DFT results

* CsAgCl3 (I4/mmm), r2SCAN structure: r2SCAN with spin–orbit coupling + Boltzmann transport with a constant mean free path (remark: the same calculation in r2SCAN missed its lab check; without dispersion, so weakly bound layers or chains may lie too far apart; the mean Hall coefficient's sign depends on the scattering that is assumed; so anisotropic that a polycrystal's value can lie far from the mean) low-field ordinary Hall constant at 295 K for a field applied along the a direction (positive if hole-like) 21.3 ×10⁻¹⁰ m³/C, low-field ordinary Hall coefficient RH at 295 K for B ∥ c -52.8 ×10⁻¹⁰ m³/C, direction-averaged ordinary low-field Hall coefficient RH at 295 K (negative for electrons) -3.40 ×10⁻¹⁰ m³/C
* Sc3SnB (Pm-3m), r2SCAN structure: PBEsol + Boltzmann transport with a constant relaxation time (remark: the same calculation in r2SCAN missed its lab check on Hall coefficients for a constant mean free path; the mean Hall coefficient's sign depends on the scattering that is assumed) ordinary low-field Hall coefficient RH at 295 K (negative for electrons) -19.8 ×10⁻¹⁰ m³/C
* lanthanum ruthenium iodide La₃RuI₃ (P2₁/m), r²SCAN meta-GGA geometry, axes labelled c, a, b from longest to shortest: PBEsol + Boltzmann transport with a constant mean free path (remark: the same calculation in r2SCAN missed its lab check; without dispersion, so weakly bound layers or chains may lie too far apart; its Fermi surface is small, so slight doping could change this greatly; it has a gap, or nearly one, in some functional, so may be no metal; so anisotropic that a polycrystal's value can lie far from the mean) direction-averaged ordinary low-field Hall coefficient RH at 295 K (negative for electrons) 289 ×10⁻¹⁰ m³/C
* Heusler AgAuZn₂, at the r2SCAN equilibrium geometry: r2SCAN with spin–orbit coupling + Boltzmann transport with a constant relaxation time (remark: the same calculation in r2SCAN missed its lab check on Hall coefficients for a constant mean free path) ordinary low-field Hall coefficient RH at 295 K (negative for electrons) 0.418 ×10⁻¹⁰ m³/C
* SrNiSn3 (I4mm), r2SCAN structure: LAK + Boltzmann transport with a constant relaxation time (remark: the same calculation in r2SCAN missed its lab check on Hall coefficients for a constant mean free path; a component's sign depends on the scattering that is assumed) low-field ordinary Hall constant at 295 K for a field applied along the a direction (positive if hole-like) 4.75 ×10⁻¹⁰ m³/C, low-field ordinary Hall coefficient RH at 295 K for B ∥ c 4.22 ×10⁻¹⁰ m³/C, direction-averaged ordinary low-field Hall coefficient RH at 295 K (negative for electrons) 4.57 ×10⁻¹⁰ m³/C
* tantalum boride TaB (Cmcm), cell edges c, a, b in order of increasing length: PBEsol + Boltzmann transport with electron-phonon scattering (remark: the same calculation in r2SCAN missed its lab check on Hall coefficients for a constant mean free path) low-field ordinary Hall constant at 295 K for a field applied along the a direction (positive if hole-like) -5.18 ×10⁻¹⁰ m³/C, weak-field ordinary Hall coefficient at 295 K with the magnetic field along the b axis -3.08 ×10⁻¹⁰ m³/C, low-field ordinary Hall coefficient RH at 295 K for B ∥ c -7.97 ×10⁻¹⁰ m³/C, direction-averaged ordinary low-field Hall coefficient RH at 295 K (negative for electrons) -5.41 ×10⁻¹⁰ m³/C, Hall mobility μH limited by electron-phonon scattering (T = 295 K, from orientationally averaged quantities) 65 cm²/Vs
* β-W-type Nb₃In, at the r2SCAN equilibrium geometry: HSE06 + Boltzmann transport with a constant mean free path (remark: the same calculation in r2SCAN missed its lab check; the lattice has imaginary phonons at 295 K in one or more functionals; the mean Hall coefficient's sign depends on the scattering that is assumed) ordinary low-field Hall coefficient RH at 295 K (negative for electrons) -0.117 ×10⁻¹⁰ m³/C
* intermetallic Pd₂PbBi (Cm), after r2SCAN structural relaxation, unit cell with c < a < b: r2SCAN + Boltzmann transport with a constant relaxation time (remark: this method missed its lab check on Hall coefficients for a constant mean free path; the mean Hall coefficient's sign depends on the scattering that is assumed) direction-averaged ordinary low-field Hall coefficient RH at 295 K (negative for electrons) -0.468 ×10⁻¹⁰ m³/C